Compound & Case & Functional & Remark & Net Co growth per cycle (100 °C) [atoms/nm²] & Net Si growth per cycle (100 °C) [atoms/nm²] & Net Co growth per cycle (200 °C) [atoms/nm²] & Net Si growth per cycle (200 °C) [atoms/nm²] & Net Co growth per cycle (300 °C) [atoms/nm²] & Net Si growth per cycle (300 °C) [atoms/nm²] \\
\hline
thermal ALD of CoSi2 on the cobalt/silicon-terminated (110) face of CoSi2 with Co(acac)2 in the first half-cycle and SiH2I2 in the second & doses: 10 Pa for 2 s then 100 Pa for 10 s, with 5 s purges, acac: acetylacetonate & a mean-field microkinetic model on r²SCAN+rVV10//rev-vdW-DF2 (worse than guessing on published processes) & this model missed its lab check; the model has no sink for the precursor's carbon, so any that stays limits growth; the precursor may be bound too weakly, as this method favours another spin; no growth of CoSi2, with solid C favoured; that may be false, as this functional puts deposition too far uphill & 0.00 & 0.010 & 0.00 & 0.00 & 0.00 & 0.00 \\